Relaxed structures from a DFT study of HBr adsorbed on bare rutile GeO2(110)

They can include metastable forms and reference structures, such as a clean host or a free molecule. Learned potentials proposed many of the starting structures, and made any amorphous part.

A slab (BrGe48HO96), relaxed in r2SCAN+rVV10 with the first 72 atoms held:
146
Lattice="10.6193 0 0 3.3333 10.0826 0 0 0 29" pbc="T T F"
O 6.471 0.84 5
O 8.796 2.521 5
O 11.121 4.201 5
O 2.828 5.881 5
O 5.153 7.562 5
O 7.479 9.242 5
Ge 5.308 0 6.067
Ge 7.633 1.681 6.067
Ge 9.959 3.361 6.067
Ge 12.284 5.041 6.067
Ge 3.99 6.722 6.067
Ge 6.316 8.402 6.067
O 8.778 0.096 6.162
O 4.163 1.584 6.163
O 11.103 1.776 6.162
O 6.489 3.264 6.163
O 2.809 3.457 6.162
O 8.814 4.944 6.163
O 5.135 5.137 6.162
O 11.139 6.625 6.163
O 7.46 6.818 6.162
O 2.846 8.305 6.163
O 9.786 8.498 6.162
O 5.171 9.986 6.163
Ge 10.618 0 6.459
Ge 2.324 1.68 6.459
Ge 4.649 3.361 6.459
Ge 6.975 5.041 6.459
Ge 9.3 6.722 6.459
Ge 11.626 8.402 6.459
O 6.47 0.84 7.44
O 8.796 2.52 7.44
O 11.121 4.2 7.44
O 2.827 5.881 7.44
O 5.153 7.561 7.44
O 7.478 9.242 7.44
O 10.617 0 8.256
O 2.323 1.68 8.256
O 4.649 3.361 8.256
O 6.974 5.041 8.256
O 9.299 6.722 8.256
O 11.625 8.402 8.256
Ge 6.47 0.84 9.282
Ge 8.795 2.52 9.282
Ge 11.121 4.2 9.282
Ge 2.827 5.881 9.282
Ge 5.152 7.561 9.282
Ge 7.478 9.242 9.282
O 8.347 0.692 9.391
O 4.593 0.988 9.39
O 10.672 2.372 9.391
O 6.918 2.668 9.39
O 2.378 4.053 9.391
O 9.244 4.349 9.39
O 4.704 5.733 9.391
O 11.569 6.029 9.39
O 7.029 7.413 9.391
O 3.276 7.71 9.39
O 9.355 9.094 9.391
O 5.601 9.39 9.39
Ge 1.161 0.84 9.512
Ge 3.486 2.52 9.512
Ge 5.811 4.201 9.512
Ge 8.137 5.881 9.512
Ge 10.462 7.562 9.512
Ge 12.788 9.242 9.512
O 10.617 -0.001 10.677
O 2.323 1.68 10.677
O 4.649 3.36 10.677
O 6.974 5.041 10.677
O 9.3 6.721 10.677
O 11.625 8.402 10.677
O 8.793 2.523 11.244
O 11.121 4.2 11.248
O 2.825 5.884 11.244
O 6.455 0.819 11.255
O 5.177 7.569 11.255
O 7.481 9.238 11.275
Ge 7.623 1.672 12.392
Ge 9.96 3.355 12.411
Ge 1.669 5.037 12.411
Ge 4 6.728 12.392
O 8.743 0.147 12.525
O 4.195 1.541 12.546
O 11.063 1.829 12.533
O 6.523 3.211 12.518
O 2.771 3.511 12.533
O 8.857 4.894 12.537
O 5.097 5.185 12.525
O 11.174 6.568 12.537
O 2.885 8.255 12.518
Ge 6.337 8.421 12.477
O 5.201 9.942 12.546
Ge 8.615 10.068 12.477
Ge 10.617 0 12.643
Ge 2.324 1.679 12.648
Ge 4.648 3.36 12.643
Ge 6.971 5.034 12.611
Ge 9.302 6.718 12.631
O 7.436 6.859 12.56
Ge 11.632 8.402 12.611
O 9.754 8.533 12.561
O 6.49 0.854 13.656
O 8.794 2.525 13.664
O 11.121 4.2 13.668
O 2.823 5.884 13.664
O 5.133 7.547 13.656
O 7.476 9.245 13.751
O 10.604 0.007 14.488
O 2.309 1.699 14.487
O 4.645 3.375 14.488
O 6.97 4.995 14.451
O 9.323 6.688 14.52
O 11.669 8.391 14.451
Ge 6.486 0.838 15.443
Ge 5.149 7.546 15.443
Ge 8.797 2.525 15.458
Ge 11.124 4.197 15.458
Ge 2.822 5.88 15.458
O 4.677 0.968 15.701
Ge 8.07 5.844 15.734
O 6.982 7.398 15.652
Ge 10.518 7.613 15.735
O 9.384 9.134 15.652
O 5.593 9.305 15.701
O 8.321 0.746 15.753
O 10.627 2.437 15.776
O 6.967 2.619 15.764
O 2.332 4.116 15.776
O 9.28 4.324 15.762
O 4.661 5.774 15.753
O 11.582 5.987 15.762
O 3.307 7.648 15.764
Ge 7.478 9.241 15.752
Ge 1.175 0.818 15.851
Ge 3.502 2.499 15.851
Ge 5.791 4.182 15.868
Ge 12.812 9.255 15.867
O 0.003 0.012 16.938
O 2.342 1.654 16.914
O 4.635 3.359 16.939
O 6.982 5.039 16.901
O 9.3 6.72 16.928
O 11.624 8.394 16.901
H 8.869 7.317 17.585
Br 7.564 9.122 18.151

A slab (BrGe48HO96), relaxed in r2SCAN+rVV10 with the first 72 atoms held:
146
Lattice="10.6193 0 0 3.3333 10.0826 0 0 0 29" pbc="T T F"
O 6.471 0.84 5
O 8.796 2.521 5
O 11.121 4.201 5
O 2.828 5.881 5
O 5.153 7.562 5
O 7.479 9.242 5
Ge 5.308 0 6.067
Ge 7.633 1.681 6.067
Ge 9.959 3.361 6.067
Ge 12.284 5.041 6.067
Ge 3.99 6.722 6.067
Ge 6.316 8.402 6.067
O 8.778 0.096 6.162
O 4.163 1.584 6.163
O 11.103 1.776 6.162
O 6.489 3.264 6.163
O 2.809 3.457 6.162
O 8.814 4.944 6.163
O 5.135 5.137 6.162
O 11.139 6.625 6.163
O 7.46 6.818 6.162
O 2.846 8.305 6.163
O 9.786 8.498 6.162
O 5.171 9.986 6.163
Ge 10.618 0 6.459
Ge 2.324 1.68 6.459
Ge 4.649 3.361 6.459
Ge 6.975 5.041 6.459
Ge 9.3 6.722 6.459
Ge 11.626 8.402 6.459
O 6.47 0.84 7.44
O 8.796 2.52 7.44
O 11.121 4.2 7.44
O 2.827 5.881 7.44
O 5.153 7.561 7.44
O 7.478 9.242 7.44
O 10.617 0 8.256
O 2.323 1.68 8.256
O 4.649 3.361 8.256
O 6.974 5.041 8.256
O 9.299 6.722 8.256
O 11.625 8.402 8.256
Ge 6.47 0.84 9.282
Ge 8.795 2.52 9.282
Ge 11.121 4.2 9.282
Ge 2.827 5.881 9.282
Ge 5.152 7.561 9.282
Ge 7.478 9.242 9.282
O 8.347 0.692 9.391
O 4.593 0.988 9.39
O 10.672 2.372 9.391
O 6.918 2.668 9.39
O 2.378 4.053 9.391
O 9.244 4.349 9.39
O 4.704 5.733 9.391
O 11.569 6.029 9.39
O 7.029 7.413 9.391
O 3.276 7.71 9.39
O 9.355 9.094 9.391
O 5.601 9.39 9.39
Ge 1.161 0.84 9.512
Ge 3.486 2.52 9.512
Ge 5.811 4.201 9.512
Ge 8.137 5.881 9.512
Ge 10.462 7.562 9.512
Ge 12.788 9.242 9.512
O 10.617 -0.001 10.677
O 2.323 1.68 10.677
O 4.649 3.36 10.677
O 6.974 5.041 10.677
O 9.3 6.721 10.677
O 11.625 8.402 10.677
O 2.825 5.885 11.244
O 5.152 7.562 11.248
O 7.475 9.245 11.244
O 6.494 0.848 11.255
O 8.797 2.517 11.275
O 11.105 4.18 11.255
Ge 5.317 0.006 12.392
Ge 12.274 5.034 12.392
Ge 3.991 6.716 12.411
Ge 6.32 8.399 12.411
O 4.202 1.534 12.518
Ge 7.654 1.7 12.477
O 6.518 3.22 12.546
Ge 9.932 3.347 12.477
O 2.775 3.508 12.524
O 8.845 4.902 12.546
O 5.094 5.191 12.533
O 11.174 6.572 12.519
O 7.422 6.872 12.533
O 2.888 8.255 12.538
O 9.747 8.547 12.524
O 5.205 9.929 12.538
O 8.753 0.138 12.56
Ge 2.33 1.681 12.612
O 11.071 1.812 12.56
Ge 4.649 3.361 12.643
Ge 6.974 5.04 12.648
Ge 9.299 6.721 12.642
Ge 11.622 8.396 12.611
Ge 3.332 10.08 12.631
O 6.45 0.825 13.655
O 11.141 4.215 13.655
O 2.825 5.886 13.664
O 5.153 7.561 13.668
O 7.474 9.245 13.664
O 8.793 2.524 13.751
O 2.366 1.671 14.451
O 4.635 3.37 14.488
O 6.959 5.062 14.487
O 9.294 6.738 14.488
O 11.619 8.358 14.451
O 3.353 10.051 14.52
Ge 6.466 0.826 15.442
Ge 11.135 4.2 15.442
Ge 2.828 5.887 15.458
Ge 5.154 7.559 15.458
Ge 7.472 9.243 15.458
O 8.298 0.678 15.653
Ge 1.215 0.893 15.734
O 10.701 2.414 15.653
O 6.91 2.585 15.699
O 9.327 4.331 15.7
Ge 12.72 9.207 15.734
O 4.624 0.928 15.763
Ge 8.795 2.521 15.752
O 2.352 4.108 15.754
O 4.657 5.799 15.777
O 11.617 5.981 15.763
O 6.981 7.479 15.777
O 3.31 7.686 15.76
O 9.31 9.136 15.754
O 5.612 9.35 15.76
Ge 3.509 2.535 15.867
Ge 5.825 4.181 15.851
Ge 8.152 5.862 15.851
Ge 10.441 7.544 15.867
O 10.617 0 16.928
O 2.322 1.673 16.901
O 4.653 3.374 16.938
O 6.992 5.017 16.914
O 9.285 6.721 16.939
O 11.632 8.401 16.9
H 10.188 0.593 17.588
Br 8.881 2.403 18.15

A slab (BrGe48HO96), relaxed in r2SCAN+rVV10 with the first 72 atoms held:
146
Lattice="10.6193 0 0 3.3333 10.0826 0 0 0 29" pbc="T T F"
O 6.471 0.84 5
O 8.796 2.521 5
O 11.121 4.201 5
O 2.828 5.881 5
O 5.153 7.562 5
O 7.479 9.242 5
Ge 5.308 0 6.067
Ge 7.633 1.681 6.067
Ge 9.959 3.361 6.067
Ge 12.284 5.041 6.067
Ge 3.99 6.722 6.067
Ge 6.316 8.402 6.067
O 8.778 0.096 6.162
O 4.163 1.584 6.163
O 11.103 1.776 6.162
O 6.489 3.264 6.163
O 2.809 3.457 6.162
O 8.814 4.944 6.163
O 5.135 5.137 6.162
O 11.139 6.625 6.163
O 7.46 6.818 6.162
O 2.846 8.305 6.163
O 9.786 8.498 6.162
O 5.171 9.986 6.163
Ge 10.618 0 6.459
Ge 2.324 1.68 6.459
Ge 4.649 3.361 6.459
Ge 6.975 5.041 6.459
Ge 9.3 6.722 6.459
Ge 11.626 8.402 6.459
O 6.47 0.84 7.44
O 8.796 2.52 7.44
O 11.121 4.2 7.44
O 2.827 5.881 7.44
O 5.153 7.561 7.44
O 7.478 9.242 7.44
O 10.617 0 8.256
O 2.323 1.68 8.256
O 4.649 3.361 8.256
O 6.974 5.041 8.256
O 9.299 6.722 8.256
O 11.625 8.402 8.256
Ge 6.47 0.84 9.282
Ge 8.795 2.52 9.282
Ge 11.121 4.2 9.282
Ge 2.827 5.881 9.282
Ge 5.152 7.561 9.282
Ge 7.478 9.242 9.282
O 8.347 0.692 9.391
O 4.593 0.988 9.39
O 10.672 2.372 9.391
O 6.918 2.668 9.39
O 2.378 4.053 9.391
O 9.244 4.349 9.39
O 4.704 5.733 9.391
O 11.569 6.029 9.39
O 7.029 7.413 9.391
O 3.276 7.71 9.39
O 9.355 9.094 9.391
O 5.601 9.39 9.39
Ge 1.161 0.84 9.512
Ge 3.486 2.52 9.512
Ge 5.811 4.201 9.512
Ge 8.137 5.881 9.512
Ge 10.462 7.562 9.512
Ge 12.788 9.242 9.512
O 10.617 -0.001 10.677
O 2.323 1.68 10.677
O 4.649 3.36 10.677
O 6.974 5.041 10.677
O 9.3 6.721 10.677
O 11.625 8.402 10.677
O 6.467 0.844 11.244
O 8.794 2.521 11.248
O 11.118 4.204 11.244
O 2.851 5.89 11.255
O 5.154 7.559 11.275
O 7.462 9.222 11.255
Ge 7.634 1.675 12.411
Ge 9.963 3.358 12.411
Ge 1.674 5.048 12.392
Ge 8.631 10.075 12.392
O 8.737 0.15 12.532
O 4.197 1.531 12.519
O 11.064 1.832 12.532
O 6.53 3.214 12.538
O 2.77 3.506 12.524
O 8.847 4.889 12.538
O 11.178 6.576 12.519
Ge 4.011 6.742 12.478
O 2.875 8.262 12.547
Ge 6.289 8.388 12.477
O 9.751 8.55 12.524
O 5.202 9.944 12.547
Ge 10.617 -0.001 12.648
Ge 2.322 1.681 12.643
Ge 4.645 3.355 12.611
Ge 6.975 5.039 12.631
O 5.11 5.18 12.56
Ge 9.306 6.723 12.611
O 7.427 6.854 12.56
Ge 11.624 8.403 12.643
O 6.468 0.845 13.664
O 8.795 2.52 13.668
O 11.117 4.204 13.664
O 2.807 5.867 13.656
O 7.498 9.256 13.656
O 5.15 7.565 13.752
O 10.601 0.022 14.487
O 2.317 1.698 14.488
O 4.642 3.318 14.451
O 6.995 5.012 14.52
O 9.341 6.714 14.451
O 11.61 8.413 14.488
Ge 2.822 5.868 15.443
Ge 7.492 9.242 15.443
Ge 6.47 0.847 15.458
Ge 8.796 2.519 15.458
Ge 11.114 4.202 15.458
Ge 5.743 4.166 15.734
O 4.654 5.72 15.655
Ge 8.191 5.935 15.734
O 7.057 7.457 15.655
O 3.266 7.627 15.699
O 5.683 9.373 15.699
O 8.299 0.759 15.778
O 4.639 0.941 15.763
O 10.623 2.438 15.778
O 6.952 2.646 15.761
O 2.333 4.096 15.754
O 9.254 4.31 15.761
O 11.599 5.97 15.763
Ge 5.151 7.564 15.752
O 9.327 9.151 15.754
Ge 1.174 0.822 15.851
Ge 3.464 2.504 15.868
Ge 10.484 7.577 15.868
Ge 12.8 9.223 15.851
O 2.308 1.681 16.939
O 4.655 3.36 16.901
O 6.973 5.043 16.929
O 9.297 6.715 16.901
O 11.629 8.416 16.939
O 3.348 10.058 16.914
H 6.543 5.637 17.587
Br 5.235 7.447 18.151

A slab (BrGe48HO96), relaxed in r2SCAN+rVV10 with the first 72 atoms held:
146
Lattice="10.6193 0 0 3.3333 10.0826 0 0 0 29" pbc="T T F"
O 6.471 0.84 5
O 8.796 2.521 5
O 11.121 4.201 5
O 2.828 5.881 5
O 5.153 7.562 5
O 7.479 9.242 5
Ge 5.308 0 6.067
Ge 7.633 1.681 6.067
Ge 9.959 3.361 6.067
Ge 12.284 5.041 6.067
Ge 3.99 6.722 6.067
Ge 6.316 8.402 6.067
O 8.778 0.096 6.162
O 4.163 1.584 6.163
O 11.103 1.776 6.162
O 6.489 3.264 6.163
O 2.809 3.457 6.162
O 8.814 4.944 6.163
O 5.135 5.137 6.162
O 11.139 6.625 6.163
O 7.46 6.818 6.162
O 2.846 8.305 6.163
O 9.786 8.498 6.162
O 5.171 9.986 6.163
Ge 10.618 0 6.459
Ge 2.324 1.68 6.459
Ge 4.649 3.361 6.459
Ge 6.975 5.041 6.459
Ge 9.3 6.722 6.459
Ge 11.626 8.402 6.459
O 6.47 0.84 7.44
O 8.796 2.52 7.44
O 11.121 4.2 7.44
O 2.827 5.881 7.44
O 5.153 7.561 7.44
O 7.478 9.242 7.44
O 10.617 0 8.256
O 2.323 1.68 8.256
O 4.649 3.361 8.256
O 6.974 5.041 8.256
O 9.299 6.722 8.256
O 11.625 8.402 8.256
Ge 6.47 0.84 9.282
Ge 8.795 2.52 9.282
Ge 11.121 4.2 9.282
Ge 2.827 5.881 9.282
Ge 5.152 7.561 9.282
Ge 7.478 9.242 9.282
O 8.347 0.692 9.391
O 4.593 0.988 9.39
O 10.672 2.372 9.391
O 6.918 2.668 9.39
O 2.378 4.053 9.391
O 9.244 4.349 9.39
O 4.704 5.733 9.391
O 11.569 6.029 9.39
O 7.029 7.413 9.391
O 3.276 7.71 9.39
O 9.355 9.094 9.391
O 5.601 9.39 9.39
Ge 1.161 0.84 9.512
Ge 3.486 2.52 9.512
Ge 5.811 4.201 9.512
Ge 8.137 5.881 9.512
Ge 10.462 7.562 9.512
Ge 12.788 9.242 9.512
O 10.617 -0.001 10.677
O 2.323 1.68 10.677
O 4.649 3.36 10.677
O 6.974 5.041 10.677
O 9.3 6.721 10.677
O 11.625 8.402 10.677
O 6.472 0.837 11.244
O 5.154 7.559 11.244
O 7.478 9.242 11.248
O 8.81 2.541 11.255
O 11.118 4.204 11.275
O 2.802 5.873 11.255
Ge 5.306 0.005 12.412
Ge 7.642 1.688 12.392
Ge 3.979 6.715 12.392
Ge 6.31 8.405 12.411
O 8.742 0.149 12.518
O 4.202 1.53 12.534
O 11.071 1.819 12.545
O 6.522 3.213 12.525
Ge 9.983 3.374 12.478
O 2.779 3.501 12.545
Ge 12.262 5.021 12.477
O 5.095 5.187 12.518
O 7.425 6.874 12.537
O 2.883 8.257 12.525
O 9.742 8.549 12.537
O 5.208 9.931 12.534
Ge 10.617 0 12.643
Ge 2.322 1.681 12.648
Ge 4.648 3.36 12.643
O 8.845 4.909 12.561
Ge 6.967 5.04 12.612
O 11.163 6.583 12.561
Ge 9.298 6.724 12.632
Ge 11.627 8.408 12.612
O 6.472 0.835 13.665
O 8.775 2.506 13.656
O 2.846 5.895 13.656
O 5.156 7.558 13.665
O 7.478 9.242 13.668
O 11.123 4.197 13.751
O 2.337 1.66 14.488
O 4.661 3.352 14.488
O 6.93 5.05 14.451
O 9.277 6.752 14.52
O 11.629 8.446 14.451
O 3.335 10.067 14.488
Ge 8.78 2.521 15.443
Ge 2.83 5.895 15.443
Ge 6.468 0.834 15.458
Ge 5.158 7.561 15.458
Ge 7.476 9.244 15.458
O 10.589 2.391 15.7
O 2.386 4.137 15.7
O 9.215 4.307 15.653
Ge 8.081 5.829 15.735
O 11.617 6.043 15.653
Ge 10.529 7.597 15.735
O 8.299 0.74 15.764
O 4.639 0.922 15.777
O 6.944 2.613 15.753
Ge 11.121 4.2 15.753
O 4.673 5.793 15.764
O 7.017 7.454 15.762
O 3.319 7.667 15.753
O 9.319 9.117 15.762
O 5.648 9.325 15.777
Ge 1.145 0.859 15.851
Ge 3.471 2.541 15.851
Ge 5.787 4.186 15.867
Ge 12.808 9.26 15.867
O 0.012 0 16.938
O 2.306 1.703 16.914
O 4.643 3.347 16.938
O 6.974 5.048 16.901
O 9.299 6.721 16.929
O 11.618 8.403 16.901
H 9.728 6.127 17.589
Br 11.038 4.316 18.152

A slab (BrGe48HO96), relaxed in r2SCAN+rVV10 with the first 72 atoms held:
146
Lattice="10.6193 0 0 3.3333 10.0826 0 0 0 29" pbc="T T F"
O 6.471 0.84 5
O 8.796 2.521 5
O 11.121 4.201 5
O 2.828 5.881 5
O 5.153 7.562 5
O 7.479 9.242 5
Ge 5.308 0 6.067
Ge 7.633 1.681 6.067
Ge 9.959 3.361 6.067
Ge 12.284 5.041 6.067
Ge 3.99 6.722 6.067
Ge 6.316 8.402 6.067
O 8.778 0.096 6.162
O 4.163 1.584 6.163
O 11.103 1.776 6.162
O 6.489 3.264 6.163
O 2.809 3.457 6.162
O 8.814 4.944 6.163
O 5.135 5.137 6.162
O 11.139 6.625 6.163
O 7.46 6.818 6.162
O 2.846 8.305 6.163
O 9.786 8.498 6.162
O 5.171 9.986 6.163
Ge 10.618 0 6.459
Ge 2.324 1.68 6.459
Ge 4.649 3.361 6.459
Ge 6.975 5.041 6.459
Ge 9.3 6.722 6.459
Ge 11.626 8.402 6.459
O 6.47 0.84 7.44
O 8.796 2.52 7.44
O 11.121 4.2 7.44
O 2.827 5.881 7.44
O 5.153 7.561 7.44
O 7.478 9.242 7.44
O 10.617 0 8.256
O 2.323 1.68 8.256
O 4.649 3.361 8.256
O 6.974 5.041 8.256
O 9.299 6.722 8.256
O 11.625 8.402 8.256
Ge 6.47 0.84 9.282
Ge 8.795 2.52 9.282
Ge 11.121 4.2 9.282
Ge 2.827 5.881 9.282
Ge 5.152 7.561 9.282
Ge 7.478 9.242 9.282
O 8.347 0.692 9.391
O 4.593 0.988 9.39
O 10.672 2.372 9.391
O 6.918 2.668 9.39
O 2.378 4.053 9.391
O 9.244 4.349 9.39
O 4.704 5.733 9.391
O 11.569 6.029 9.39
O 7.029 7.413 9.391
O 3.276 7.71 9.39
O 9.355 9.094 9.391
O 5.601 9.39 9.39
Ge 1.161 0.84 9.512
Ge 3.486 2.52 9.512
Ge 5.811 4.201 9.512
Ge 8.137 5.881 9.512
Ge 10.462 7.562 9.512
Ge 12.788 9.242 9.512
O 10.617 -0.001 10.677
O 2.323 1.68 10.677
O 4.649 3.36 10.677
O 6.974 5.041 10.677
O 9.3 6.721 10.677
O 11.625 8.402 10.677
O 6.472 0.837 11.244
O 8.795 2.521 11.248
O 11.122 4.198 11.244
O 2.842 5.902 11.255
O 5.149 7.566 11.275
O 7.453 9.234 11.255
Ge 7.627 1.684 12.411
Ge 9.956 3.367 12.411
Ge 1.673 5.049 12.392
Ge 8.63 10.076 12.392
O 8.743 0.153 12.538
O 4.2 1.536 12.525
O 11.059 1.827 12.537
O 6.526 3.21 12.534
O 2.774 3.51 12.518
O 8.853 4.892 12.534
O 5.102 5.18 12.546
O 11.173 6.574 12.525
Ge 4.015 6.736 12.477
O 7.429 6.862 12.546
Ge 6.294 8.382 12.477
O 9.746 8.548 12.518
Ge 10.615 0.003 12.631
Ge 2.325 1.687 12.612
Ge 4.649 3.361 12.643
Ge 6.973 5.043 12.648
Ge 9.299 6.721 12.642
O 2.877 8.27 12.561
Ge 11.617 8.402 12.611
O 5.194 9.945 12.561
O 6.473 0.837 13.664
O 8.795 2.521 13.669
O 11.122 4.197 13.664
O 2.807 5.868 13.655
O 7.497 9.257 13.655
O 5.154 7.559 13.751
O 10.593 0.032 14.52
O 2.327 1.725 14.451
O 4.652 3.346 14.488
O 6.988 5.021 14.487
O 9.312 6.713 14.488
O 11.581 8.412 14.451
Ge 2.812 5.883 15.442
Ge 7.481 9.257 15.442
Ge 6.475 0.84 15.458
Ge 8.793 2.524 15.458
Ge 11.119 4.196 15.458
Ge 1.227 0.877 15.734
O 4.62 5.752 15.7
O 7.037 7.499 15.7
O 3.246 7.669 15.653
Ge 12.732 9.19 15.734
O 5.649 9.406 15.653
O 8.335 0.733 15.761
O 4.637 0.947 15.754
O 10.637 2.397 15.761
O 6.966 2.604 15.777
O 2.33 4.102 15.764
O 9.29 4.284 15.777
O 11.595 5.975 15.753
Ge 5.152 7.562 15.752
O 9.323 9.155 15.763
Ge 3.506 2.539 15.867
Ge 5.795 4.221 15.851
Ge 8.122 5.902 15.851
Ge 10.438 7.548 15.867
O 10.617 0 16.929
O 2.315 1.682 16.901
O 4.662 3.362 16.939
O 6.955 5.067 16.914
O 9.294 6.709 16.939
O 11.625 8.41 16.901
H 3.761 9.487 17.587
Br 5.068 7.679 18.151

A slab (BrGe48HO96), relaxed in r2SCAN+rVV10 with the first 72 atoms held:
146
Lattice="10.6193 0 0 3.3333 10.0826 0 0 0 29" pbc="T T F"
O 6.471 0.84 5
O 8.796 2.521 5
O 11.121 4.201 5
O 2.828 5.881 5
O 5.153 7.562 5
O 7.479 9.242 5
Ge 5.308 0 6.067
Ge 7.633 1.681 6.067
Ge 9.959 3.361 6.067
Ge 12.284 5.041 6.067
Ge 3.99 6.722 6.067
Ge 6.316 8.402 6.067
O 8.778 0.096 6.162
O 4.163 1.584 6.163
O 11.103 1.776 6.162
O 6.489 3.264 6.163
O 2.809 3.457 6.162
O 8.814 4.944 6.163
O 5.135 5.137 6.162
O 11.139 6.625 6.163
O 7.46 6.818 6.162
O 2.846 8.305 6.163
O 9.786 8.498 6.162
O 5.171 9.986 6.163
Ge 10.618 0 6.459
Ge 2.324 1.68 6.459
Ge 4.649 3.361 6.459
Ge 6.975 5.041 6.459
Ge 9.3 6.722 6.459
Ge 11.626 8.402 6.459
O 6.47 0.84 7.44
O 8.796 2.52 7.44
O 11.121 4.2 7.44
O 2.827 5.881 7.44
O 5.153 7.561 7.44
O 7.478 9.242 7.44
O 10.617 0 8.256
O 2.323 1.68 8.256
O 4.649 3.361 8.256
O 6.974 5.041 8.256
O 9.299 6.722 8.256
O 11.625 8.402 8.256
Ge 6.47 0.84 9.282
Ge 8.795 2.52 9.282
Ge 11.121 4.2 9.282
Ge 2.827 5.881 9.282
Ge 5.152 7.561 9.282
Ge 7.478 9.242 9.282
O 8.347 0.692 9.391
O 4.593 0.988 9.39
O 10.672 2.372 9.391
O 6.918 2.668 9.39
O 2.378 4.053 9.391
O 9.244 4.349 9.39
O 4.704 5.733 9.391
O 11.569 6.029 9.39
O 7.029 7.413 9.391
O 3.276 7.71 9.39
O 9.355 9.094 9.391
O 5.601 9.39 9.39
Ge 1.161 0.84 9.512
Ge 3.486 2.52 9.512
Ge 5.811 4.201 9.512
Ge 8.137 5.881 9.512
Ge 10.462 7.562 9.512
Ge 12.788 9.242 9.512
O 10.617 -0.001 10.677
O 2.323 1.68 10.677
O 4.649 3.36 10.677
O 6.974 5.041 10.677
O 9.3 6.721 10.677
O 11.625 8.402 10.677
O 6.468 0.843 11.244
O 5.15 7.565 11.244
O 7.478 9.242 11.248
O 8.82 2.529 11.255
O 11.123 4.197 11.275
O 2.812 5.861 11.255
Ge 7.643 1.687 12.392
Ge 3.98 6.714 12.392
Ge 6.317 8.396 12.411
Ge 8.646 10.079 12.411
O 8.74 0.144 12.525
O 4.197 1.527 12.538
O 6.527 3.214 12.518
Ge 9.979 3.38 12.477
O 8.844 4.9 12.546
Ge 12.258 5.027 12.477
O 5.1 5.188 12.525
O 11.171 6.582 12.546
O 7.42 6.871 12.533
O 2.88 8.252 12.518
O 9.748 8.552 12.533
O 5.214 9.935 12.538
Ge 2.325 1.677 12.632
O 11.079 1.818 12.561
Ge 4.656 3.361 12.611
O 2.777 3.492 12.561
Ge 6.974 5.041 12.643
Ge 9.3 6.72 12.648
Ge 11.624 8.401 12.643
Ge 13.948 10.075 12.611
O 6.466 0.843 13.665
O 8.776 2.506 13.655
O 2.847 5.895 13.655
O 5.151 7.566 13.664
O 7.478 9.242 13.668
O 11.118 4.204 13.751
O 2.346 1.648 14.52
O 4.693 3.35 14.451
O 6.961 5.049 14.488
O 9.285 6.741 14.488
O 11.621 8.417 14.488
O 3.327 10.037 14.451
Ge 8.792 2.505 15.443
Ge 2.842 5.879 15.443
Ge 6.465 0.84 15.458
Ge 5.154 7.566 15.458
Ge 7.481 9.238 15.458
Ge 1.094 0.803 15.735
O 10.624 2.357 15.652
Ge 3.542 2.572 15.735
O 2.408 4.093 15.652
O 9.236 4.264 15.7
O 11.653 6.01 15.7
O 8.303 0.733 15.753
O 4.605 0.947 15.761
O 6.95 2.607 15.764
Ge 11.121 4.2 15.751
O 4.678 5.788 15.753
O 6.983 7.478 15.777
O 3.324 7.661 15.764
O 9.308 9.158 15.777
O 5.636 9.366 15.761
Ge 5.835 4.214 15.868
Ge 8.151 5.86 15.851
Ge 10.478 7.541 15.851
Ge 12.767 9.223 15.867
O 2.323 1.68 16.929
O 4.648 3.353 16.901
O 6.979 5.054 16.939
O 9.318 6.696 16.914
O 11.611 8.401 16.939
O 3.339 10.08 16.901
H 1.893 2.275 17.588
Br 11.208 4.08 18.15
